With r2SCAN+rVV10, we obtain for strontium-doped Hf$_{0.5}$Zr$_{0.5}$O$_2$ in the polar Pca2_1 phase, Sr on 3.12% of cation sites with compensating V_O on 1.56% of O sites (film orientation (111), -1% biaxial strain, Zr$_{16}$Hf$_{15}$SrO$_{63}$ simulation cell, one quasi-random structure) a Q$_{Bader}$(Sr), mean of 1.59 e, a Q$_{Bader}$(Hf), mean of 2.72 e, a Q$_{Bader}$(Zr), mean of 2.68 e and a Q$_{Bader}$(O), mean of -1.36 e.